| formula | space group | system | method | remark | result | measured |
|---|---|---|---|---|---|---|
| tetragonal Pd3NiAu2 | P4/mmm, No. 123 | FM spin arrangement | PBEsol+SOC | - | density of states within about 0.4 eV of the Fermi energy 1.038 states/eV per atom; highest spin moment of any atom 0.828 μ_B; largest single-atom μ_orb (magnitude) 0.100 μ_B | - |
| GaSb | - | under biaxial strain of -2.4% in the (001) plane | mBJ | - | calculated minimum direct energy gap 0.906 eV | unstrained GaSb (cubic, F-43m): band gap 0.72 eV (300 K) |
| orthorhombic ordered AlP0.5As0.5 | Pmn21, No. 31 | -2.4% [010] uniaxial strain | HSE06 | - | calculated energy gap 2.18 eV | - |
| cubic NaBaHgBi | F-43m, No. 216 | under biaxial strain of +1% in the (111) plane | vdW-DF-C09 | doubtful | orientationally averaged effective hole mass (harmonic average) 0.209 m_0 | - |
| rhombohedral ordered MgMnS1.5Se0.5 | R3m, No. 160 | - | PET-OMat-S (machine-learned potential) | not the ground state; without LO-TO splitting | highest Γ-point phonon frequency 360 1/cm | - |
| Cd2SiGeP3Sb | P1 | - | PET-MAD-S 1.6+D3(BJ) (machine-learned potential) | - | bulk elastic modulus 68 GPa | - |
| C14H18Br2At2N2 | P-1 | - | PBEsol | - | mean atomic volume 13.2 A^3/atom | - |
| monoclinic Nb2Te9 | C2/c, No. 15 | - | r²SCAN+D3(BJ) | - | D_calc 6.185 g cm⁻³; nearest-neighbor distance averaged over all atoms 2.769 Å; a-axis lattice constant 11.64 Å; lattice parameter b 13.78 Å; unit cell dimension c 8.966 Å; β angle of the conventional unit cell 94.85 degrees | - |
| In7N2P5 | I-4m2 | - | HSE06 | doubtful | k (589 nm) 0.516 | - |
| SrLaPSe | R3m | - | MACE-MPA-0+D3(BJ) (machine-learned potential) | - | polycrystalline shear modulus in the Voigt-Reuss-Hill approximation 35.25 GPa; VRH-averaged elastic modulus E 87.52 GPa; elastic modulus C11 104.6 GPa; elastic modulus C12 30.82 GPa; elastic modulus C13 38.19 GPa; elastic modulus C33 84.96 GPa | - |
| monoclinic ordered ZrS0.25Se1.5Te0.25 | Cm, No. 8 | - | rev-vdW-DF2 | - | mean atomic volume 25.7 A^3/atom | - |
| monoclinic Pb5SnS5Se | Pm, No. 6 | -2% [100] uniaxial strain | HSE06 | - | distance from selenium to the furthest atom in its first coordination sphere 3.050 Å | - |
| metacinnabar (HgS) | - | - | LDA | - | enthalpy of formation -0.29 eV/atom | formation enthalpy -53.6 kJ/mol, or -0.278 eV/atom (metacinnabar, 298.15 K) |
| trigonal ordered Cs0.5K0.5SnAs | P3m1, No. 156 | - | MVS | doubtful | electron effective mass 0.15 m_0 | - |
| rhombohedral ordered Sc2Se1.5Te1.5 | R-3m, No. 166 | - | r²SCAN+D3(BJ) | - | electron effective mass 0.59 m_0 | - |
| tetragonal Ba2CdO3 | I4/mmm, No. 139 | at the lattice parameters of Sr2CdO3 | vdW-DF-C09 | doubtful | electron effective mass 0.54 m_0 | - |